Computed values

free-standing ZrO$_{2}$ slab (parent phase: monoclinic P21/c, orientation: (010), cation layers: 8), no adsorbates by HSE06 on r²SCAN+rVV10 geometries (remark: not checked against measurements; the k-mesh can miss a band edge) → ionization energy averaged over both surfaces 8.85 eV, electron affinity averaged over both surfaces 3.82 eV, calculated VBM–CBM gap (counting any surface states) 5.0 eV
isolated slab with 8 metal-atom layers built from bulk ferroelectric Pca21 HfO$_{2}$ in the (110) orientation, clean slab at -3% equibiaxial strain, polar axis along [001] by one-shot HSE06 on r²SCAN+rVV10 orbitals and geometries (remark: not checked against measurements; it may have no barrier to the lower form; only metastable; the k-mesh can miss a band edge) → ionization energy averaged over both surfaces 6.26 eV, electron affinity averaged over both surfaces 1.35 eV, calculated VBM–CBM gap (counting any surface states) 4.9 eV
freestanding corundum-type Ga$_{2}$O$_{3}$ (α phase, R$\bar{3}$c) nanosheet with (10$\bar{1}$0) faces and a thickness of 6 cation layers, indices defined for lattice constants 5.0, 5.0, 13.4 Å, nothing adsorbed by one-shot HSE06 on r²SCAN+rVV10 orbitals and geometries (remark: this method missed its lab check; the k-mesh can miss a band edge) → depth of the bulk valence band maximum below the average of the two surface vacuum levels 8.72 eV
isolated slab with 8 metal-atom layers built from bulk ferroelectric Pca21 Hf$_{0.5}$Zr$_{0.5}$O$_{2}$ in the (111) orientation, P$_{s}$ along c, interleaved Hf and Zr atomic layers, nothing adsorbed by r²SCAN+rVV10 (remark: the same calculation in HSE06 missed its lab check; the k-mesh can miss a band edge) → ionisation potential from the bulk valence band maximum at the positively polarised face 5.75 eV, bulk-referenced IP on the negative side of the polarization 8.86 eV
isolated AlN(10$\bar{1}$0) slab of 7 cation planes built from the P6_3mc wurtzite phase, no adsorbates by one-shot HSE06 on r²SCAN+rVV10 orbitals and geometries (remark: not checked against measurements; the k-mesh can miss a band edge) → ionization energy averaged over both surfaces 6.45 eV, electron affinity averaged over both surfaces 2.46 eV, calculated VBM–CBM gap (counting any surface states) 4.0 eV
unsupported 6-cation-layer ZrO$_{2}$ (101) slab cleaved from the tetragonal P42/nmc phase, indexing cell 3.6 × 3.6 × 5.2 Å, adsorbates: none, defects per 45 Å² cell: 2 Y_Zr and 1 V_O, dopant location: middle layers by r²SCAN+rVV10 (remark: not checked against measurements; the doped film is only metastable; the k-mesh can miss a band edge) → higher of the two faces' vacuum levels minus the valence band edge energy 7.14 eV, ionization potential (IP) at the face with the lower vacuum level 7.09 eV, electron affinity E$_{ea}$ of the termination with the higher vacuum energy 2.90 eV, χ (surface with lower E$_{vac}$) 2.85 eV, calculated VBM–CBM gap (counting any surface states) 4.2 eV
free-standing (0001) film of 5 cation layers cut from layered hexagonal (P63/mmc) GaN, indices defined for lattice constants 3.3, 3.3, 4.7 Å, nothing adsorbed by r²SCAN+rVV10 (remark: not checked against measurements; the k-mesh can miss a band edge) → ionization energy averaged over both surfaces 5.36 eV, electron affinity averaged over both surfaces 3.26 eV, calculated VBM–CBM gap (counting any surface states) 2.1 eV
a free-standing (001) film of 16 cation layers cut from rutile (P42/mnm) SnO2, bare by r²SCAN+rVV10 (remark: not checked against measurements; the k-mesh can miss a band edge) → ionization energy averaged over both surfaces 6.62 eV, electron affinity averaged over both surfaces 5.42 eV, calculated VBM–CBM gap (counting any surface states) 1.2 eV
a free-standing (100) film of 6 cation layers cut from polar orthorhombic (Pca21) ZrO2, polar axis c, 1×2 cell, bare, doped with 1 La for Zr and 1 interstitial H per 51 Å² cell, dopants in the second cation layer by r²SCAN+rVV10 (remark: not checked against measurements; includes a move of the H to the surface; the k-mesh can miss a band edge) → dopant-side surface ionization potential 6.00 eV, ionization energy at the surface far from the dopants 7.58 eV, EA (surface nearest the dopants) 2.23 eV, electron affinity (EA) at the face farther from the dopants 3.82 eV, calculated VBM–CBM gap (counting any surface states) 3.8 eV
free-standing brookite TiO$_{2}$(100) slab with 6 cation layers, 3 adsorbed H$_{2}$O per face per 28 Å² surface unit cell, indices based on a 9.2 × 5.4 × 5.1 Å unit cell by HSE06 on r²SCAN+rVV10 geometries (remark: not checked against measurements; some molecules are loosely bound and turn easily; sensitive to the arrangement of H; the k-mesh can miss a band edge) → ionization energy averaged over both surfaces 7.67 eV, electron affinity averaged over both surfaces 3.83 eV, calculated VBM–CBM gap (counting any surface states) 3.9 eV
substrate-free film of 10 cation planes cut parallel to (110) from a halite-type MgO crystal (Fm-3m), 2×2 cell, with 2 × (O replaced by 2 F) on each face per 50 Å² cell by one-shot HSE06 on r²SCAN+rVV10 orbitals and geometries (remark: not checked against measurements; the k-mesh can miss a band edge) → ionization energy averaged over both surfaces 8.17 eV, electron affinity averaged over both surfaces 2.63 eV, calculated VBM–CBM gap (counting any surface states) 5.5 eV
a free-standing (10-10) film of 4 cation layers cut from hexagonal (P-3m1) La2O3, indexed on a 3.9 × 3.9 × 6.1 Å cell, bare by one-shot HSE06 on r²SCAN+rVV10 orbitals and geometries (remark: this method missed its lab check; it may have no barrier to the lower form; only metastable; the k-mesh can miss a band edge) → bulk-referenced IP of the surface with the higher vacuum energy 6.29 eV, bulk-referenced ionization potential on the side with the lower vacuum level 6.25 eV
isolated ZnO(10$\bar{1}$0) slab of 3 cation planes built from the P6_3mc wurtzite phase, no adsorbates by HSE06 on r²SCAN+rVV10 geometries (remark: not checked against measurements; the k-mesh can miss a band edge) → ionization energy averaged over both surfaces 6.71 eV, electron affinity averaged over both surfaces 4.11 eV, calculated VBM–CBM gap (counting any surface states) 2.6 eV